La6In2Ge in P-62m by r2SCAN -> per-atom electron population of the occupied In(5p) states 2.2, indium 5p band centre (filled states only, Fermi level at zero) -1.03 eV, per-atom electron population of the occupied Ge(4s) states 1.4, germanium 4s band centre (filled states only, Fermi level at zero) -7.97 eV, per-atom electron population of the occupied Ge(4p) states 2.9, germanium 4p band centre (filled states only, Fermi level at zero) -1.87 eV